First-principles data

## the bcc Mo(001) / 45.3 O atoms per nm² / bcc Mo(001) junction, listed from the bottom up, close-packed rows parallel
DFT (r2SCAN) results
remark: an idealized interface; a lower electronic state may exist; a lower structure may exist
mean Bader partial charge of O in the interlayer: -1.12 e
shortest O–Mo interatomic distance: 1.87 Å